Computed values

4H-SiC (P63mc) with Ge on 2.78% of the C sites (1.3×10²¹ cm⁻³), periodic array of neutral dopants, site beside 4 Si (quasi-cubic), at the undoped r2SCAN lattice, site symmetry 3m, no spin-orbit coupling; HSE06 on r²SCAN geometries (remark: not checked against measurements; another form is close in energy, and other methods may prefer it; the valence band edge is ill-defined); computed mean energy of the lowest Ge p level in the gap (above the valence band edge): 0.070 eV; computed bottom of the lowest Ge p level in the gap (above the valence band edge): 0.010 eV; computed top of the lowest Ge p level in the gap (above the valence band edge): 0.090 eV; filling of the lowest Ge p level in the gap: 100 %; share on Ge of the lowest Ge p level in the gap: 26 %